compound; symmetry; system; method; remark; formation enthalpy [eV atom⁻¹]
Ba2SrIn3Ge3H3; #146; -; PBEsol; -; -0.47
Ba4Zr4O11; #38; -; HSE06; doubtful; -3.30
GaSeF; #186; -; PBEsol; -; -1.21
TaCoAl5; #123; -; BEEF-vdW; -; -0.29
Nb6IrCo; #139; -; r2SCAN; doubtful: it includes the strain energy of another functional's geometry; -0.13
HfMnIr2Co2Ga2; #115; -; r2SCAN; -; -0.57
MnFe5CoGe; #10; ordered P2/m structure with 32% unlike-atom pairs; HSE06; doubtful: it includes the strain energy of another functional's geometry; 0.00
GaSb3P3As; #6; -; SCAN+rVV10; -; 0.08